At the Boltzmann equation in r²SCAN+U level, BeAlCrO$_{4}$ (Pnma, #62) (temperature: 600) (remark: without scattering by spins) shows a κ$_{l}$,avg at T = 600 K from r²SCAN+U of 17.6 W/mK, a κ$_{lat}$ along the lowest-conductivity axis (T = 600 K, BTE, r²SCAN+U) of 14.26 W/mK and a lattice thermal conductivity anisotropy κ$_{max}$/κ$_{min}$ at 600 K (r2SCAN+U, BTE) of 1.36.
At the Boltzmann equation in r²SCAN+U level, LaCr$_{3}$O$_{6}$ (Cmcm, #63) (temperature: 600) (remark: without scattering by spins) shows a κ$_{l}$,avg at T = 600 K from r²SCAN+U of 9.80 W/mK, a κ$_{lat}$ along the lowest-conductivity axis (T = 600 K, BTE, r²SCAN+U) of 6.22 W/mK and a lattice thermal conductivity anisotropy κ$_{max}$/κ$_{min}$ at 600 K (r2SCAN+U, BTE) of 2.02.